We ran r2SCAN on HSE06 geometries on a Sn vacancy (V(Sn)) in rutile SnO2 (charge -3, spin 1/2, about C1 symmetry, nucleus: Sn with 6 O at 1.93 to 2.12 Å, 2.1 Å from the atom with the most spin) (remark: the isotropic part lacks core polarization) and found that its isotropic ¹¹⁹Sn hyperfine coupling a is 180 MHz and its axial ¹¹⁹Sn hyperfine coupling b (A∥ = a + 2b) is 5.98 MHz.